DFT results

Task: estimate the PBEsol+DMFT result for a substitutional Sb impurity at the Co site in B2 cobalt aluminide (Pm-3m) (1 in 16).
Answer: largest lasting moment of a d shell in the paramagnet 0.299 μB and largest instantaneous moment of a d shell 1.361 μB

Q: What does HSE03 give for HfZr2CrN4 (hafnium zirconium chromium nitride) (I-4m2)?
A: The largest spin moment on one atom is 3.088 μB.

Q: What does HSE03 give for V4W5 (C2/m)?
A: The density of states within about 0.2 eV of the Fermi level is 0.623 states/eV per atom.

Q: What does N12-SX give for a (010) slab of Cu2CdSiSSe3 (Cm) (11.9 Å film)?
A: The theoretical smallest direct gap is 2.069 eV.

Q: What does HSE06 give for LuAu4 intermetallic (I4/m)?
A: The theoretical band gap is 0.0 eV.

Q: What does r2SCAN give for a (010) slab of In2SnTeO8 (Cmmm) (3.5 Å film)?
A: The electron affinity is 5.4 eV.

Q: What does optPBE-vdW give for a neutral Hf vacancy (7-fold site) in Hf5ZnSb3 (P63/mcm) (36-atom cell, from the pure elements) (remark: doubtful: it includes the strain energy of another functional's geometry)?
A: The formation energy is 1.0 eV.

Task: estimate the HSE06 result for Cu2Ga6AsP3Te4 (Fmm2).
Answer: formation energy -0.4 eV per atom

Q: What does SevenNet-0 (machine-learned potential) give for the (11-20) surface of TaTi2O6 (P-31m) (7.4 Å film)?
A: The surface energy is 0.9 J/m².

Q: What does HSE06 give for Ti4Co3IrRh4 intermetallic (P2/c)?
A: The theoretical band gap is 0.0 eV.

Task: estimate the PBEsol result for the neutral N interstitial in CrAl7 intermetallic (Fm-3m) (32-atom cell, Al-rich).
Answer: formation energy -0.8 eV

Task: estimate the WC result for a (001) slab of TaNiB (tantalum nickel boride) (Cmcm) (9.1 Å film) (remark: doubtful: it includes the strain energy of another functional's geometry).
Answer: surface energy 3.4 J/m²